Relaxed structures from a DFT study of the reaction Ga(C2H5)2* → GaH(C2H5)* + C2H4(g) (β-hydride elimination; the group's β H atom goes to the Ga atom that bore the alkyl) at the two atoms of one dimer (Ge-Ga(C2H5)2 and Ge-H) on otherwise H-covered Ge(001)-2×1

They can include metastable forms and reference structures, such as a clean host or a free molecule. Learned potentials proposed many of the starting structures, and made any amorphous part.

A slab (C4GaGe112H57), relaxed in r2SCAN+rVV10 with the first 64 atoms held:
174
Lattice="16.001 0 0 0 16.001 0 0 0 27.5" pbc="T T F"
H 2 0.829 6
H 6 0.829 6
H 10.001 0.829 6
H 14.001 0.829 6
H 2 3.171 6
H 6 3.171 6
H 10.001 3.171 6
H 14.001 3.171 6
H 2 4.829 6
H 6 4.829 6
H 10.001 4.829 6
H 14.001 4.829 6
H 2 7.171 6
H 6 7.171 6
H 10.001 7.171 6
H 14.001 7.171 6
H 2 8.83 6
H 6 8.83 6
H 10.001 8.83 6
H 14.001 8.83 6
H 2 11.172 6
H 6 11.172 6
H 10.001 11.172 6
H 14.001 11.172 6
H 2 12.83 6
H 6 12.83 6
H 10.001 12.83 6
H 14.001 12.83 6
H 2 15.172 6
H 6 15.172 6
H 10.001 15.172 6
H 14.001 15.172 6
Ge 2 2 7
Ge 6 2 7
Ge 10.001 2 7
Ge 14.001 2 7
Ge 2 6 7
Ge 6 6 7
Ge 10.001 6 7
Ge 14.001 6 7
Ge 2 10.001 7
Ge 6 10.001 7
Ge 10.001 10.001 7
Ge 14.001 10.001 7
Ge 2 14.001 7
Ge 6 14.001 7
Ge 10.001 14.001 7
Ge 14.001 14.001 7
Ge 0 2 8.414
Ge 4 2 8.414
Ge 8.001 2 8.414
Ge 12.001 2 8.414
Ge 0 6 8.414
Ge 4 6 8.414
Ge 8.001 6 8.414
Ge 12.001 6 8.414
Ge 0 10.001 8.414
Ge 4 10.001 8.414
Ge 8.001 10.001 8.414
Ge 12.001 10.001 8.414
Ge 0 14.001 8.414
Ge 4 14.001 8.414
Ge 8.001 14.001 8.414
Ge 12.001 14.001 8.414
Ge 4.031 0 9.821
Ge 7.967 0 9.821
Ge 12.031 0 9.82
Ge 15.969 0 9.82
Ge 4.034 4.001 9.825
Ge 7.967 4.001 9.823
Ge 12.028 4 9.822
Ge 15.971 4 9.82
Ge 4.034 8 9.824
Ge 7.969 8.001 9.825
Ge 12.03 8 9.822
Ge 15.97 8.001 9.822
Ge 4.035 11.999 9.824
Ge 7.97 12 9.824
Ge 12.03 12.001 9.822
Ge 15.97 12.001 9.821
Ge 9.999 0.002 11.144
Ge 2.001 4.001 11.148
Ge 2.001 7.999 11.149
Ge 2.001 12.001 11.147
Ge 1.999 15.999 11.146
Ge 9.996 4.003 11.151
Ge 10.001 8.001 11.151
Ge 10 11.998 11.152
Ge 5.999 0.001 11.319
Ge 14 -0.001 11.316
Ge 6.003 4.006 11.329
Ge 14.001 3.997 11.313
Ge 6.001 7.998 11.326
Ge 14 8.002 11.316
Ge 6.004 11.995 11.327
Ge 14 12.003 11.315
Ge 1.997 1.998 12.507
Ge 9.999 2 12.51
Ge 2.001 6 12.514
Ge 9.991 6.003 12.516
Ge 2 10.002 12.509
Ge 10.007 9.997 12.52
Ge 2 14 12.511
Ge 9.999 14.004 12.505
Ge 6.001 2.001 12.783
Ge 13.999 1.998 12.776
Ge 6.007 6.005 12.802
Ge 14 5.997 12.769
Ge 6.01 9.993 12.795
Ge 13.998 10.005 12.776
Ge 5.999 14.002 12.78
Ge 14 14.001 12.778
Ge 0.114 1.998 14.065
Ge 3.879 1.998 14.065
Ge 8.12 2.002 14.072
Ge 11.884 1.998 14.066
Ge 0.11 5.998 14.063
Ge 3.877 6 14.082
Ge 8.127 6.034 14.101
Ge 11.886 5.998 14.053
Ge 0.112 10.005 14.062
Ge 3.881 10 14.071
Ge 8.134 9.969 14.089
Ge 11.889 10.001 14.079
Ge 0.116 14.001 14.068
Ge 3.882 14 14.071
Ge 8.118 14.003 14.065
Ge 11.88 14.002 14.062
Ge 0.75 0 15.329
Ge 3.245 0 15.329
Ge 8.755 0 15.331
Ge 11.25 -0.001 15.327
Ge 0.743 3.998 15.326
Ge 3.237 3.992 15.329
Ge 8.762 4.006 15.324
Ge 11.257 4.002 15.32
Ge 0.731 8.002 15.32
Ge 3.222 8.006 15.329
Ge 11.252 7.989 15.319
Ge 0.749 12 15.329
Ge 3.244 12 15.33
Ge 8.75 11.998 15.318
Ge 11.249 12.009 15.331
Ge 8.748 8.001 15.455
H 5.856 6.319 16.505
H 11.852 7.954 16.739
H 0.213 0 16.771
H 3.78 0.003 16.772
H 0.208 3.997 16.768
H 3.76 3.965 16.774
H 8.258 3.983 16.779
H 11.794 4.006 16.762
H 0.197 8.003 16.763
H 3.724 8.03 16.782
H 0.214 11.998 16.772
H 3.777 11.999 16.775
H 8.196 12.015 16.757
H 11.797 12.037 16.768
H 8.219 15.997 16.773
H 11.789 15.997 16.769
C 5.852 6.16 17.588
H 6.498 5.302 17.786
Ga 8.056 8.145 17.799
H 10.788 9.798 17.807
H 4.835 5.873 17.866
H 5.603 8.224 18.196
C 6.318 7.402 18.34
H 9.607 10.974 18.361
C 10.178 10.094 18.663
C 9.265 8.962 19.122
H 6.349 7.222 19.419
H 9.863 8.117 19.488
H 10.864 10.409 19.454
H 8.647 9.273 19.97

A slab (C2GaGe112H53), relaxed in r2SCAN+rVV10 with the first 64 atoms held:
168
Lattice="16.001 0 0 0 16.001 0 0 0 27.5" pbc="T T F"
H 2 0.829 6
H 6 0.829 6
H 10.001 0.829 6
H 14.001 0.829 6
H 2 3.171 6
H 6 3.171 6
H 10.001 3.171 6
H 14.001 3.171 6
H 2 4.829 6
H 6 4.829 6
H 10.001 4.829 6
H 14.001 4.829 6
H 2 7.171 6
H 6 7.171 6
H 10.001 7.171 6
H 14.001 7.171 6
H 2 8.83 6
H 6 8.83 6
H 10.001 8.83 6
H 14.001 8.83 6
H 2 11.172 6
H 6 11.172 6
H 10.001 11.172 6
H 14.001 11.172 6
H 2 12.83 6
H 6 12.83 6
H 10.001 12.83 6
H 14.001 12.83 6
H 2 15.172 6
H 6 15.172 6
H 10.001 15.172 6
H 14.001 15.172 6
Ge 2 2 7
Ge 6 2 7
Ge 10.001 2 7
Ge 14.001 2 7
Ge 2 6 7
Ge 6 6 7
Ge 10.001 6 7
Ge 14.001 6 7
Ge 2 10.001 7
Ge 6 10.001 7
Ge 10.001 10.001 7
Ge 14.001 10.001 7
Ge 2 14.001 7
Ge 6 14.001 7
Ge 10.001 14.001 7
Ge 14.001 14.001 7
Ge 0 2 8.414
Ge 4 2 8.414
Ge 8.001 2 8.414
Ge 12.001 2 8.414
Ge 0 6 8.414
Ge 4 6 8.414
Ge 8.001 6 8.414
Ge 12.001 6 8.414
Ge 0 10.001 8.414
Ge 4 10.001 8.414
Ge 8.001 10.001 8.414
Ge 12.001 10.001 8.414
Ge 0 14.001 8.414
Ge 4 14.001 8.414
Ge 8.001 14.001 8.414
Ge 12.001 14.001 8.414
Ge 4.031 0 9.822
Ge 7.969 0 9.822
Ge 12.032 0 9.822
Ge 15.969 0 9.823
Ge 4.033 4 9.823
Ge 7.969 4.001 9.823
Ge 12.03 4 9.822
Ge 15.968 4 9.822
Ge 4.032 8 9.822
Ge 7.969 8.001 9.822
Ge 12.032 8 9.821
Ge 15.97 8.001 9.823
Ge 4.033 12 9.822
Ge 7.97 12.001 9.823
Ge 12.033 12.002 9.821
Ge 15.97 12 9.824
Ge 10 0.003 11.149
Ge 2 3.997 11.147
Ge 2 8 11.149
Ge 10.001 8.003 11.147
Ge 2.002 11.999 11.15
Ge 10.003 12.004 11.146
Ge 9.999 4.002 11.151
Ge 2 15.999 11.15
Ge 5.999 0 11.32
Ge 14 0 11.321
Ge 6.002 4.002 11.323
Ge 13.998 3.998 11.32
Ge 5.999 8.002 11.319
Ge 14 8 11.32
Ge 6 12 11.321
Ge 14 12 11.321
Ge 1.999 1.998 12.512
Ge 9.999 2.002 12.513
Ge 1.997 5.997 12.508
Ge 10.002 6.006 12.512
Ge 2.002 9.999 12.515
Ge 10.003 10.004 12.505
Ge 2.002 13.998 12.514
Ge 10.002 14.003 12.509
Ge 6.001 2 12.782
Ge 13.998 1.999 12.783
Ge 6.005 6.004 12.785
Ge 13.996 5.999 12.78
Ge 6.006 10 12.783
Ge 13.997 9.999 12.783
Ge 6.001 14.001 12.781
Ge 14.001 14 12.783
Ge 0.117 1.998 14.071
Ge 3.883 1.997 14.071
Ge 8.117 2.004 14.073
Ge 11.88 2.001 14.073
Ge 0.114 5.996 14.067
Ge 3.882 5.995 14.065
Ge 8.125 6.025 14.076
Ge 11.878 6.001 14.075
Ge 0.116 10.001 14.069
Ge 3.887 9.996 14.076
Ge 8.127 9.977 14.063
Ge 11.877 9.996 14.072
Ge 0.119 13.998 14.072
Ge 3.884 13.998 14.073
Ge 8.119 14.002 14.068
Ge 11.882 14.002 14.07
Ge 8.751 0.001 15.332
Ge 11.247 0 15.332
Ge 0.75 3.998 15.332
Ge 3.246 3.998 15.331
Ge 8.747 4.01 15.328
Ge 11.242 4.001 15.334
Ge 0.742 7.997 15.326
Ge 3.234 7.991 15.325
Ge 11.232 7.998 15.338
Ge 0.754 11.998 15.334
Ge 3.251 11.997 15.336
Ge 8.75 11.992 15.313
Ge 11.245 12 15.325
Ge 0.752 15.999 15.333
Ge 3.248 15.999 15.333
Ge 8.725 8.013 15.41
H 3.783 0 16.776
H 11.782 0 16.775
H 0.216 4 16.774
H 3.782 4.003 16.774
H 8.213 4.003 16.772
H 11.779 4.001 16.776
H 0.215 7.995 16.771
H 3.748 7.971 16.775
H 11.799 8.003 16.77
H 0.219 11.996 16.777
H 3.789 11.996 16.779
H 8.231 12.005 16.764
H 11.775 12.001 16.77
H 0.217 15.999 16.775
H 8.216 15.998 16.774
H 5.69 9.486 16.895
Ga 7.667 8.095 17.591
C 6.26 9.444 17.831
H 6.772 10.412 17.895
H 8.087 7.097 18.709
H 4.854 8.253 18.999
C 5.346 9.228 19.034
H 4.558 9.985 19.081
H 5.903 9.273 19.972
